Simulation summary

Se3 Tl2 Zr1 [No. 11] was studied in PET-OMAD-S (machine-learned potential), where its bulk modulus equals 30 GPa. Within DFT-PBEsol, Ag5 Au1 Sn2 [No. 38] is found to have a volume of 18.6 Å³/atom. Within MACE-MPA-0 (machine-learned potential), Cu1 Mg4 Pd5 [No. 123] (remark: without LO-TO splitting) is found to have a highest zone-center phonon of 281 cm-1. Within r²SCAN+SOC, Hf2TiGe2 [P4/mbm] is found to have a density of states within about 0.4 eV of the Fermi level of 0.698 states/eV per atom. A (101̄0)-oriented film of Sc1 Zr8 (approximately 7 Å in thickness, {11-20}-oriented in the parent hexagonal frame, titanium in place of the outermost zirconium) was studied in DFT-PBEsol, where its work function equals 3.95 eV. A (100)-oriented surface of Au1 Cu2 Zn1 [No. 119] (thickness t = 9.4 Å) was studied in HSEsol, where its work function equals 4.46 eV. Within PET-OMAD-S (machine-learned potential), Ti5S4 [I4/m] is found to have a volume of 15.9 Å³/atom. Within PET-OMAD-S (machine-learned potential), Mg3Sc3CuGe2 [P-62m] is found to have a volume of 18.6 Å³/atom. Within HSEsol, the (100) surface of Hf2Co2In [P4/mbm] (7.1 Å film) is found to have a density of states within about 0.2 eV of the Fermi level of 0.519 states/eV per atom. Within r²SCAN+D3(BJ), Sb substituting for Te in Ga4TeSe3 [P21/m] (1 in 4) is found to have a theoretical gap between filled and empty levels of 0.000 eV. The (100) surface of ScZrSi [P4/nmm] (4.0 Å film) was studied in DFT-HSE06, where its theoretical band gap equals 0.00 eV. Within rev-vdW-DF2, Pd8InGa2 [Immm] is found to have a theoretical band gap of 0.00 eV. A Cd_Sn center (10-fold site) in Pt2 Sn3 [No. 194] (with 16.7% cadmium) was studied in DFT-r2SCAN, where its lattice constant a equals 4.310 Å, its lattice constant c equals 13.29 Å, its mean distance from the doped site to its 10 nearest neighbours equals 3.033 Å and its change in volume per atom equals -1.043 %. Ta3Nb2Au [P4/mmm] was studied in DFT-r2SCAN, where its formation energy equals -0.03 eV/atom. In1 Mo1 Pd6 [No. 123] was studied in PBEsol+DMFT, where its largest lasting moment of a d shell in the paramagnet equals 0.865 μB and its largest instantaneous moment of a d shell equals 2.022 μB. Within r²SCAN+D3(BJ), a (100)-oriented surface of Cs4 O4 Ru1 [No. 87] (thickness t = 8.5 Å) (remark: not the ground state) is found to have a largest spin moment on one atom of 1.103 μB.